{"compound": "B2 HgMg", "method": "r²SCAN", "mean energy of a set of vacancies [eV]": 0.34}
{"compound": "VSi2", "space_group": "Fddd", "method": "r²SCAN", "mean energy of a set of vacancies [eV]": 1.70}
{"compound": "orthorhombic AlGaCo", "space_group": "No. 62", "method": "r²SCAN", "mean energy of a set of vacancies [eV]": 1.75}
{"compound": "trigonal Cu2CeSrGe2", "space_group": "No. 164", "method": "r²SCAN", "mean energy of a set of vacancies [eV]": 1.99}
{"compound": "orthorhombic Al3Co2La3", "space_group": "No. 63", "method": "r²SCAN", "mean energy of a set of vacancies [eV]": 0.84}
{"compound": "tetragonal Ni3Fe7", "space_group": "No. 123", "method": "r²SCAN", "mean energy of a set of vacancies [eV]": 1.88}
{"compound": "hexagonal CoTc3", "space_group": "No. 194", "method": "r²SCAN", "mean energy of a set of vacancies [eV]": 2.73}
{"compound": "Ta2Mn3Ge", "space_group": "P63/mmc", "method": "r²SCAN", "mean energy of a set of vacancies [eV]": 2.54}
{"compound": "cubic InNi3", "space_group": "No. 221", "method": "r²SCAN", "mean energy of a set of vacancies [eV]": 1.13}
{"compound": "orthorhombic InY2Ge2", "space_group": "No. 65", "method": "r²SCAN", "mean energy of a set of vacancies [eV]": 0.79}
{"compound": "hexagonal Fe3Zr", "space_group": "No. 194", "method": "r²SCAN", "mean energy of a set of vacancies [eV]": 2.26}
{"compound": "La2Zn5Al", "space_group": "Amm2", "method": "r²SCAN", "mean energy of a set of vacancies [eV]": 1.25}
{"compound": "tetragonal Cu4Ge", "space_group": "No. 87", "method": "r²SCAN", "mean energy of a set of vacancies [eV]": 0.61}
{"compound": "tetragonal Zn3Ni4V", "space_group": "No. 139", "method": "r²SCAN", "mean energy of a set of vacancies [eV]": 0.94}
{"compound": "TcNi2", "space_group": "Immm", "method": "r²SCAN", "mean energy of a set of vacancies [eV]": 1.78}
{"compound": "fluorite-type Al2Cu", "space_group": "No. 225", "method": "r²SCAN", "mean energy of a set of vacancies [eV]": 1.90}
{"compound": "rhombohedral IrFe3Sc2", "space_group": "No. 166", "method": "r²SCAN", "mean energy of a set of vacancies [eV]": 2.93}
{"compound": "monoclinic Ga3CuHf2", "space_group": "No. 8", "method": "r²SCAN", "mean energy of a set of vacancies [eV]": 1.40}
{"compound": "monoclinic AuLa4", "space_group": "No. 12", "method": "GGA-PBEsol", "mean energy of a set of vacancies [eV]": 0.89}
{"compound": "β-USi2", "method": "GGA-PBEsol", "mean energy of a set of vacancies [eV]": 1.64}
{"compound": "tetragonal Al2Ta", "space_group": "No. 141", "method": "r²SCAN", "mean energy of a set of vacancies [eV]": 0.99}
{"compound": "orthorhombic Ga2Pt5Fe", "space_group": "No. 65", "method": "r²SCAN", "mean energy of a set of vacancies [eV]": 0.87}
{"compound": "monoclinic FeHf2Ge2", "space_group": "No. 12", "method": "r²SCAN", "mean energy of a set of vacancies [eV]": 1.28}
{"compound": "Sc2Ni2In", "space_group": "Cmmm", "method": "r²SCAN", "mean energy of a set of vacancies [eV]": 1.66}